## ordered Mg0.5Zn0.5O(11-20) surface (P3m1, #156), d_slab = 6.5 Å
GGA-PBEsol results
CBM depth below vacuum: 3.7 eV

## ordered BaHf0.5Zr0.5O3 (Fm-3m, #225), neutral Hf vacancy, pure-element reservoirs, 40-atom supercell
GGA-PBE results
E_f: 16.8 eV

## ordered Sn0.5Ge0.5S0.5Se1.5 (P3m1, #156), P dopant on a Se site (site 3 of 3), 1 out of 12
PBE+D3(BJ) results
remark: doubtful
energy of substitution: 1.4 eV

## B2 MgSc (Pm-3m, #221)
r²SCAN results
volume: 23 Å³/atom